Simulation summary

Y₄NiCr₃O₁₂ (yttrium nickel chromium oxide) in P1̄
functional: r2SCAN+U
bulk-to-shear modulus ratio: 2.03
longitudinal acoustic velocity: 7.53 km/s
sound velocity v_T (shear mode): 4.11 km/s
Debye sound velocity v_D: 4.58 km/s
Θ_D: 615 K
glass limit of κ_lat: 1.8 W/m·K

Ca2AgIn in P4/mmm
functional: r2SCAN meta-GGA
average interband dielectric loss factor ε″ over the 800–2500 nm band: 16

W₂RhIr intermetallic in Pmmm
functional: r2SCAN meta-GGA
450 nm reflectance: 59 %
550 nm reflectance: 62 %
633 nm reflectance: 59 %
650 nm reflectance: 59 %

TlRbSiSe₂S in C2/m
functional: r2SCAN+rVV10
mean Rb Bader volume: 28.6 Å³
mean Tl Bader volume: 32.2 Å³
mean Si Bader volume: 7.2 Å³
mean Se Bader volume: 39.1 Å³
mean S Bader volume: 32.5 Å³

V2CrPt8 in C2/m
functional: r2SCAN meta-GGA
plasma frequency ω_p: 2.25 eV
rms Fermi velocity ⟨v_F²⟩^(1/2): 1.86 ×10⁵ m/s
ρ_0λ product: 19.9 ×10⁻¹⁶ Ω m²
minimum unscreened plasma frequency: 1.81 eV
maximum plasma energy ħω_p: 2.77 eV
resistivity scaling figure of merit ρλ for the best axis: 13.4 ×10⁻¹⁶ Ω m²

Ba2CdBi2 in Cmc21
functional: r2SCAN+rVV10
bulk elastic modulus: 30 GPa

Sr₂SnSe₄ (strontium tin selenide) in P2₁/m
functional: r2SCAN+rVV10
calculated direct band gap: 1.73 eV
calculated band gap including spin-orbit coupling: 1.69 eV

U4TiO4Se4 in C2/m
functional: HSE06 hybrid DFT
calculated direct band gap: 0.44 eV